Simulation summary

Compound & Symmetry & Case & Method & net spin moment [μ_B/atom] \\
\hline
TaNb4Mn5 & P4/mmm & (110) surface, 8.6 Å film & DFT-PBEsol & 0.28 \\